Calculated properties

The reaction OH* + H2S → SH* + H2O (surface group's replacement) on hydroxylated hexagonal La$_2$O$_3$(0001) at a coverage of 10.0 OH per nm² (1.20 nm² cell) was studied in ωB97M-V//r2SCAN+rVV10 (remark: not checked against measurements), where its adsorption energy before reaction (negative if bound) equals -0.37 eV.

Within r²SCAN, silicon on the indium site complexed with silicon on the indium site (Si$_\text{In}$–Si$_\text{In}$) in bixbyite indium oxide (charge +2, C1 symmetry, local vibrational mode: the 5th highest of 8 found about its light atoms, mainly a stretch of O-Si) (remark: its lab check passed, but had no case like this; further local modes may be missing) is found to have an isotope shift of the harmonic wavenumber (³⁰Si in place of ²⁸Si at both of the defect's Si) of -5.6 cm-1 and an isotope shift of the harmonic wavenumber (¹⁸O in place of ¹⁶O at an O 1.70 Å from the defect's Si) of -27.5 cm-1.

An interstitial oxygen atom complexed with aluminum on the silicon site (O$_\text{i}$–Al$_\text{Si}$) in 4H-silicon carbide (in its lowest form at each charge) was studied in DD-r2SCAN (remark: not checked against measurements), where its relaxation volume (charge -1, Fermi level at the valence band top) equals 13.8 Å³, its relaxation volume (charge -1, Fermi level at the conduction band bottom) equals 13.3 Å³, its slope of the formation energy with tensile biaxial strain in the (001) plane (charge -1, Fermi level at the valence band top) equals -450 meV/%, its slope of the formation energy with tensile strain under uniaxial stress along [100] (charge -1, Fermi level at the valence band top, minimum over orientations) equals -251 meV/% and its slope of the formation energy with tensile strain under uniaxial stress along [100] (charge -1, Fermi level at the valence band top, maximum over orientations) equals -36 meV/%.

Within HSE, F-decorated O vacancy near the interface of amorphous HfO$_2$ on amorphous Al$_2$O$_3$ (1.9 Å into the amorphous HfO2 from interface 1) (remark: one site in one model; this method missed its lab check) is found to have an isotropic Hf-177 hyperfine coupling of the atom with the most spin (charge state 0) of 221.3 MHz.

Within optB88-vdW//rev-vdW-DF2, the reaction N2O* → N2* + O* on Ru(0001) precovered with 9.8 CO per nm² (1.02 nm² cell) (remark: the same calculation in rev-vdW-DF2 missed its lab check on clean surfaces' barriers) is found to have an activation barrier from the adsorbed reactant of 0.47 eV, a reverse activation barrier from the separately adsorbed products of 3.29 eV, an energy of the transition state relative to the gas-phase reactant of -0.38 eV and an energy of the transition state less that on the clean surface, both relative to the gas of 0.80 eV.

Within binary-encounter-Bethe (BEB) theory on Hartree-Fock orbitals with an ωB97M-V threshold, gaseous TeCl(OSiMe3) (name: chloro(trimethylsiloxo)tellurium) (remark: not checked against measurements) is found to have a total electron-impact ionization cross section at 10 eV of 0.500 Å², a total electron-impact ionization cross section at 12 eV of 1.11 Å², a total electron-impact ionization cross section at 15 eV of 2.96 Å², a total electron-impact ionization cross section at 20 eV of 7.73 Å², a total electron-impact ionization cross section at 30 eV of 14.3 Å² and a total electron-impact ionization cross section at 50 eV of 19.5 Å².

Within r2SCAN molecular dynamics, the recoil ejection of F from the surface of F/Mo(110) at a coverage of 21.5 atoms/nm² (kick along the outward normal to the F atom, which has 1 F-Mo bond to the surface and is outermost, 0.84 nm² cell at 0 K, one trajectory after a recoil of 5.745 eV) is found to have a magnetic moment within the F's atomic spheres (at 7.48 fs) of 0.03 μB, a magnetic moment within the F's atomic spheres (at 17.17 fs) of 0.27 μB, a magnetic moment within the F's atomic spheres (at 30.45 fs) of 0.45 μB and a magnetic moment within the F's atomic spheres (at 44.56 fs) of 0.54 μB.

the polar Pca2₁ phase of Hf$_{0.5}$Zr$_{0.5}$O$_2$ with 3.12 cat.% Al and H on 1.56% of anion sites (stress-free, one quasi-random Zr16Hf15AlO63H cell, lowest unconstrained path found for polarization reversal in 32 formula units) was studied in r2SCAN+rVV10, where its volume per cation site (at the transition state) equals 33.33 Å³ and its calculated band gap (at the transition state) equals 4.73 eV.

W on Ga's site with added F (charge +2; at the interface; nearest its centre are O at 1.7 Å, F at 1.7 Å and W at 1.7 Å) in a stack of amorphous Al$_2$O$_3$ film on amorphous InGaZnO$_4$ was studied in PBEsol on HSE06 geometries (remark: atoms' shifts narrowly missed their lab check; one small model of the interface; includes a wider rearrangement of the stack; atoms move off their sites), where its initial-state O 1s binding-energy shift caused by the defect (one atom 1.7 Å from the defect's centre) equals 1.25 eV, its initial-state O 1s binding-energy shift caused by the defect (one atom 2.0 Å from the defect's centre) equals 0.79 eV, its initial-state O 1s binding-energy shift caused by the defect (one atom 2.5 Å from the defect's centre) equals 1.27 eV, its initial-state O 1s binding-energy shift caused by the defect (one atom 2.8 Å from the defect's centre) equals 0.45 eV, its initial-state Al 2p binding-energy shift caused by the defect (one atom 2.9 Å from the defect's centre) equals 0.52 eV and its initial-state O 1s binding-energy shift caused by the defect (one atom 3.1 Å from the defect's centre) equals 0.61 eV.

Within r2SCAN+rVV10, BaTiO$_3$ (perovskite, 8 f.u. cell, 3 Nd in place of Ba, 3 Al in place of Ti) (one quasi-random cell, stress-free, space group P1, pseudocubic axes a ≤ b ≤ c) (remark: not checked against measurements) is found to have a lattice constant a of 3.891 Å, a lattice constant b of 3.906 Å, a lattice constant c of 3.912 Å, a volume per formula unit of 59.46 Å³ and a mean bond angle at the anions that join octahedra of 174.3 degrees.

An O atom (in C5CrO5; bonded to C; 2.7 Å above the adsorbate-free surface's top heavy atom; one of 4 alike) of the adsorbed product of the step Cr(CO)6 → Cr(CO)5* + CO on hydroxylated α-Al$_2$O$_3$(0001) termination with 15.3 μ-OH/nm² (coverage 0.73 per nm²) was studied in PBEsol ΔSCF on r2SCAN+rVV10 geometries (remark: its lab check passed, but had no case like this; the product may have lower forms), where its core-level O 1s binding energy (from the vacuum level of the adsorbate-free surface, calibrated to one measured line) equals 537.76 eV and its core-level O 1s binding-energy shift (relative to the substrate's own line) equals 3.42 eV.

The reaction Si-O-H* + Sn(NMe2)4 → Si-O-Sn(NMe2)3* + HNMe2 (next cycle's ligand exchange; following O-H* + SiCl4 → O-SiCl3* + HCl and then O-SiCl3* + H2O → O-SiCl2(OH)* + HCl and then O-SiCl2(OH)* + H2O → O-SiCl(OH)2* + HCl and then O-SiCl(OH)2* + H2O → O-Si(OH)3* + HCl; the grafted Si is bonded to one O of the surface) on SiO$_2$(101) (α-cristobalite, 4.9 single silanols/nm²) (1.63 nm² cell) was studied in rev-vdW-DF2//r2SCAN+rVV10 (remark: r2SCAN+rVV10 missed its lab check on barriers), where its activation barrier (from the adsorbed state) equals 0.31 eV, its transition-state energy (relative to the separated reactants) equals -1.14 eV, its reverse barrier (from the adsorbed products) equals 0.77 eV and its overall barrier (largest rise from any state to a later one, desorption included) equals 0.76 eV.

Hf$_{0.5}$Zr$_{0.5}$O$_2$:Sc (Pca2₁, 12.5% cation-site substitution, 3.12% of O sites vacant for charge balance) (clamped to the polar phase's (001) plane at 0% biaxial strain, in its own lowest orientation, one quasi-random Hf14Zr14Sc4O62 cell) was studied in r2SCAN+rVV10, where its effective coordination number of O equals 3.4 and its mean bond length of O equals 2.133 Å.

Si on Hf's site next to W on Hf's site in monoclinic HfO2 [P21/c] (net spin 1 μB at charge +1 and 2 μB at charge 0, in a metastable form at charge 0) was studied in HSE (remark: the host also self-traps holes; such values missed their lab check), where its emission width at 0 K (hole capture at charge 0) equals 0.53 eV.

A Si atom (in Cl3Si; bonded to 3 Cl, and to N of the surface) of the adsorbed product of the step Si2Cl6 → SiCl3* + SiCl3* (SiCl3 = trichlorosilyl) on pristine AlN (10$\bar{1}$0) facet (coverage 1.08 per nm²) was studied in PBEsol ΔSCF on r2SCAN+rVV10 geometries (remark: not checked against measurements; the product may have lower forms), where its core-level Si 2p3/2 binding-energy shift (relative to Si bonded to 3 Cl and Si in gaseous Si2Cl6) equals -0.91 eV.

The band of the Si-Si stretch of SiH bonded to two Cl and Si (mixed with the symmetric Si-Cl stretch of Cl bonded to Si; motion of the slab's own bonds; one mode per cell) at the reacting site after the step SiH2Cl2(g) → SiHCl2* + H* (at an adatom and the nearest rest atom (bare Si and bare Si)) on clean Si(111)(2×2) with adatoms (1.5 nm² cell) was studied in rev-vdW-DF2 (remark: the product may have lower forms; less sure, as it couples to atoms that were held), where its harmonic wavenumber equals 431 cm-1.